Calculated properties

According to PBEsol, Li<sub>2</sub>CuSb (#216) has a calculated smallest direct gap of 0.992 eV. At the PBE level, ordered Cs<sub>0.5</sub>Na<sub>0.5</sub>Cl (#166) (+1.5% biaxial strain parallel to (0001)) shows a lattice constant a of 4.510 Å, a lattice constant c of 22.46 Å, a density of 2.855 g/cm³, a mean distance to the nearest neighbour of 3.111 Å, a shortest distance from Cl to its first shell of neighbours of 3.001 Å and a longest distance from Cl to its first shell of neighbours of 3.001 Å.